crystal, system, functional, remark, "penetration barrier through the adlayer, relative to the gas-phase molecule [eV]"
Ir(acac)(CO)2 adsorbed on Ir(111) precovered with 6.2 CH3 per nm², "1.61 nm² cell, acac: acetylacetonate", optB88-vdW//rev-vdW-DF2, "a rough estimate, and no saddle; the path's top lies elsewhere", -0.18
"H₂* on CO-precovered Mo(110), 12.5 CO nm⁻²", 1.12 nm² cell, optB88-vdW//rev-vdW-DF2, "a rough estimate, and no saddle", 0.40